DFT results

Calculations on Pt<sub>2</sub>CuZn (space group I4/mmm, no. 139) with LDA (VWN) yield an average DOS within approximately ±0.2 eV of the Fermi level of 0.366 states/eV per atom and a mean Fermi speed of 7.711 10⁵ m/s.
With PBEsol+SOC, we obtain for the Mo<sub>Cu</sub> defect in 3R beta-CuCNS (space group R3m, no. 160) (1 in 8) a total spin moment per cell of 0.999 μB, a largest local magnetic moment (spin contribution) of 0.535 μB and a largest orbital moment magnitude on any atom of 0.030 μB.
With HISS, we obtain for a (100)-oriented PdNiAu<sub>6</sub> surface (space group I4/mmm, no. 139) (4.0 Å film) (remark: doubtful) a spin polarisation near the Fermi level of 3.00 %.
With optPBE-vdW, we obtain for a (10-10)-oriented MgScPd<sub>4</sub>Ga<sub>2</sub> surface (space group R-3m, no. 166) (6.4 Å film) (remark: doubtful: it includes the strain energy of another functional's geometry) an E<sub>surf</sub> of 1.33 J/m^2.
Calculations on ordered In<sub>0.7</sub>Ga<sub>0.1</sub>Al<sub>0.2</sub>P<sub>0.8</sub>Sb<sub>0.2</sub> (space group Pm, no. 6) with DFT (PBEsol) yield a cell volume per atom of 25.5 A^3/atom.
Calculations on ordered Zr<sub>0.75</sub>Ti<sub>0.25</sub>TaGe (space group Amm2, no. 38) with DFT (PBEsol) yield a cell volume per atom of 17.9 A^3/atom.
With DFT-LDA, we obtain for ordered Ca<sub>2</sub>Ir<sub>2</sub>GaSi<sub>0.5</sub>Ge<sub>0.5</sub> (space group I4mm, no. 107) (remark: doubtful: it includes the strain energy of another functional's geometry) a formation energy of -0.68 eV/atom.
Calculations on Rh<sub>4</sub>Ni (space group Immm, no. 71) with PET-OMat-S (machine-learned potential) yield a bulk elastic modulus of 235 GPa.
Calculations on Sc4Nb4BiAs3 (space group Amm2) with r2SCAN meta-GGA yield a calculated band gap of 0.00 eV.
With r2SCAN meta-GGA, we obtain for a (110)-cut slab of SrLaAgIn (about 8 Å thick, with Al for the outermost In) a work function Φ of 3.08 eV.
With DFT (PBEsol), we obtain for the Cl<sub>O</sub> defect in Rb<sub>2</sub>BaO<sub>2</sub> (space group C2/m, no. 12) (1 in 14) a lattice parameter along the a axis of 6.922 Å, a b-axis lattice constant of 3.996 Å, a cell parameter along the c axis of 11.66 Å, a ⟨d⟩ from the doped site to its 6 NNs of 3.184 Å and a relative change in mean atomic volume of 14.50 %.
Calculations on Ag<sub>2</sub>Au<sub>2</sub>Sn (space group Cm, no. 8) with HISS yield a cell volume per atom of 18.6 A^3/atom.
Calculations on CaAsP2 (space group P-1) with MS1 yield a cell volume per atom of 21.7 A^3/atom.
With HSE06 hybrid DFT, we obtain for a (110)-oriented CuBi<sub>3</sub>O<sub>6</sub> surface (space group P2/m, no. 10) (9.5 Å film) a calculated band gap of 1.32 eV.
With DFT (PBEsol), we obtain for the neutral V<sub>Ge</sub> defect (site 1 of 2) in ordered Ge<sub>0.25</sub>Si<sub>0.75</sub> (space group P31m, no. 157) (72-atom cell, Si-rich) (remark: doubtful) a defect formation energy of 3.24 eV.
With DFT-LDA, we obtain for Zr4N (space group Cmce) an average DOS within approximately ±0.2 eV of the Fermi level of 0.791 states/eV per atom.